crystal & symmetry & functional & remark & mixing energy relative to BaSrMg2Si2 and BaSrMg2Ge2 in the P4mm structure [meV per atom] \\
\hline
Ba2Sr2Mg4SiGe3 & #107 & optB86b-vdW & doubtful: it includes the strain energy of another functional's geometry & -0.400 \\